DFT results

crystal & case & theory & remark & harmonic wavenumber (intensity-weighted mean) [cm-1] \\
\hline
α-cristobalite SiO2(101) with 4.9 single silanols per nm² & band of the C-C stretch of CH3 bonded to C (mixed with the rock of CH3 bonded to C; the higher in wavenumber of 2 such; 2 modes per cell) at the reacting site after the step O-SiMe3* + [AlMe2(OiPr)]2 → O-Al2Me3(OiPr)2* + SiMe4 (earlier: SiMe3(NMe2) binds at O-H and loses NMe2 as HNMe2), 1.6 nm² cell & rev-vdW-DF2 & such values missed their lab check in r2SCAN+rVV10; the product may have lower forms & 1131 \\